Computed values

HfTi₂MoN₄ (space group P3̄m1), (112̄0) facet, 7.3-Å-thick slab by r2SCAN → work function 3.46 eV
Gd2S3-type Sc₂O₃ (space group Pnma) by HSE06 → calculated smallest direct gap 4.039 eV; vs experiment: Sc2O3 (Ia-3): band gap 6.0 eV (approximate)
Ca₅Ge₃ (space group I4/mcm), silicon replacing germanium (Si_Ge) (8-fold site), 1 in every 12 substituted by HSE06 → substitution energy 0.55 eV
V₃Al₂C (space group P4₁32), nitrogen replacing carbon (N_C), 1 in every 4 substituted by optB86b-vdW → density of states within about 0.4 eV of the Fermi level 0.556 states/eV per atom
InAuNiSn (space group P3m1), neutral tin-site vacancy (V_Sn) (site 3 of 3), 36-atom supercell by r2SCAN → mean outward shift of the defect site's first shell of neighbours 0.029 Å, largest shift of a host atom 0.118 Å
ScIrBi (space group F4̄3m) by PBEsol → density of states within about 0.4 eV of the Fermi level 0.804 states/eV per atom
Mg₂Pb₃S₃Se₂ (space group R3m), (112̄0) facet, 4.0-Å-thick slab by PBEsol → ionization energy 5.32 eV
B1 YS by PBEsol → density of states within about 0.4 eV of the Fermi level 0.451 states/eV per atom
VMoNbS₆ (space group Cm) by HSE06+D3(BJ) (remark: doubtful) → calculated smallest direct gap 0.488 eV
Hf₃S₅Te (space group P31m), free-standing 2D crystal, 2-layer stack by LDA → mean electron effective mass 0.41 m_e
NaLi₂LaP₂ (space group P3̄m1), (112̄0) facet, 6.4-Å-thick slab by PBEsol → ionization energy 3.77 eV
RbNaAgSb (space group P2₁/m) by revPBE0 → calculated widest gap near the Fermi level 1.728 eV, calculated gap between filled and empty levels 1.728 eV
Ag₃Cu₄ (space group R3̄m), (112̄0) facet, 5.5-Å-thick slab by WC (remark: doubtful: the k-mesh, or the interpolation on it, may be too coarse) → density of states within about 0.2 eV of the Fermi level 0.329 states/eV per atom
YHfPt4Ga2 (space group P-6m2), (11-20) surface, 8.6 Å film by PBEsol → surface energy 1.69 J/m2
Ba₂PtInO₆ (space group Fm3̄m), neutral boron at an interstitial site (Bᵢ), 30-atom supercell by HSE06 → density of states within about 0.4 eV of the Fermi level 0.000 states/eV per atom
CaPuO4 (space group R-3m) by PBEsol+U → largest spin moment on one atom 2.701 μB
ordered Hf₀.₂₅Zr₀.₇₅ (space group Pmm2), neutral zirconium-on-hafnium antisite (Zr_Hf), 32-atom supercell by r2SCAN → mean outward shift of the defect site's first shell of neighbours 0.011 Å, largest shift of a host atom 0.013 Å
Li₃LaAs₂ (space group P3̄m1) by LDA (remark: doubtful: it includes the strain energy of another functional's geometry) → formation energy -1.05 eV/atom
Pd9Au2Zn (space group P4/mmm), neutral N interstitial, 24-atom cell, from the pure elements by SevenNet-l3i5 (machine-learned potential) → formation energy 1.50 eV
HfTiSi₂O₈ (space group C222), neutral hafnium-site vacancy (V_Hf), 48-atom supercell by DSH (remark: doubtful) → calculated widest gap near the Fermi level 3.318 eV
FeCd₆ (space group Cmcm) by WC → net magnetic moment 0.30 μB/atom
ordered Hf₀.₅Ti₀.₅C (space group R3m) by r2SCAN → lattice constant a 3.182 Å, lattice constant c 62.05 Å
V2ZnN (space group P63/mmc), (10-10) surface, 5.0 Å film by BEEF-vdW → density of states within about 0.2 eV of the Fermi level 0.920 states/eV per atom
MnFe₅PtPd (space group Amm2), silver replacing palladium (Ag_Pd), 1 in every 4 substituted by PBEsol (remark: doubtful: it relaxed to a cell whose proportions differ from the given one's by over 8%) → substitution energy 1.13 eV
BaSr₂Pd (space group Cmcm), sodium replacing strontium (Na_Sr), 1 in every 12 substituted by r2SCAN → substitution energy 0.28 eV
Y₂Ge₃ (space group Immm), (001) facet, 12.5-Å-thick slab by PBEsol → density of states within about 0.2 eV of the Fermi level 0.625 states/eV per atom
Bi2Sn3As6 (space group Cm), V substituting for Sn (site 3 of 3), 1 in 9 by r2SCAN (remark: doubtful: this method may have relaxed the cell to another structure than the given one) → substitution energy 0.07 eV
NbMo₄Pt₂Cu (space group P4̄m2) by r2SCAN → lattice constant a 4.943 Å, lattice constant c 5.031 Å
ZnTe (space group P6422), Be substituting for Zn, 1 in 12 by N12 → substitution energy 0.57 eV
RbZnInAs2 (space group C2/m), (100) surface, 6.7 Å film by HSE06 → mean distance to the nearest neighbour 2.774 Å, distance between the film's outermost nuclei 4.566 Å, shortest distance between two atoms 2.591 Å
UCuGa (space group P6₃/mmc), (101̄0) facet, 7.9-Å-thick slab by LDA → density of states within about 0.2 eV of the Fermi level 1.711 states/eV per atom, spin polarisation near the Fermi level 34.11 %, largest spin moment on one atom 1.510 μB
La2SeF2Cl2 (space group R-3m), sheet, 2 layers by MS-PBEl → ionization energy 6.79 eV